Calculated properties

MgZnW2O8 [No. 3], under 8 GPa pressure / GGA-PBEsol / computed bandgap energy: 3.0 eV
GeSSe [No. 156] / r²SCAN+rVV10 / computed bandgap energy: 0.3 eV